Crystal  Symmetry  Method  Volume [Å3/atom]
monoclinic Li5Fe7O12  C2  r²SCAN+U  9